crystal  symmetry  case  functional  remark  result
Rh3In  Pm-3m  -  r2SCAN+SOC  -  density of electronic states g(E) within roughly 0.2 eV on either side of the Fermi level 1.029 states/eV per atom; average band velocity magnitude at EF 3.048 10⁵ m/s
monoclinic Hg4Te3Se  Pm  -  HSE06+D3(BJ)  -  ΔHf -0.18 eV atom⁻¹
rhombohedral LaYBi2  R-3m  (10-10) biaxial strain, ε∥ = +1%, ε⊥ = 0  r2SCAN+SOC  -  density of electronic states g(E) within roughly 0.2 eV on either side of the Fermi level 0.150 states/eV per atom; average band velocity magnitude at EF 5.949 10⁵ m/s; strain-induced change in total energy 2.656 meV/atom; direction-averaged in-plane stress σip (positive for tension) 1.225 GPa
tetragonal Cd4SSe2Te  I-42m  -  PBEsol  doubtful  static εr 11.5
Ba2La2O5  C2/m  -  MACE-MPA-0 (machine-learned potential)  -  softest optical mode frequency at q = 0 (negative if unstable) 69.61 1/cm
Y2C3N6  C2/m  -  LDA  doubtful  hole conductivity effective mass (directional harmonic mean) 1.487 m0
monoclinic Cu2CdSnSeSTe2  Cm  -  PET-MAD-S 1.6 (machine-learned potential)  without LO-TO splitting  maximum zone-center phonon frequency (no LO-TO splitting) 280 1/cm
Y2O2BrI  P4mm  -  SevenNet-l3i5+D3(BJ) (machine-learned potential)  -  volume per atom 22.2 Å^3/atom
hexagonal TaMoC2  P-6  at the lattice parameters of TaNbC2  SCAN  -  density of electronic states g(E) within roughly 0.4 eV on either side of the Fermi level 0.371 states/eV per atom
Ba2NiZn  R3m  -  r2SCAN  -  softest optical mode frequency at q = 0 (negative if unstable) 35.55 1/cm
tetragonal WCrN  P4/nmm  -  HSE06  without LO-TO splitting  maximum zone-center phonon frequency (no LO-TO splitting) 587 1/cm
orthorhombic Ga4S4TeSe  Imm2  -  DD-r2SCANH  -  calculated VBM–CBM gap 3.57 eV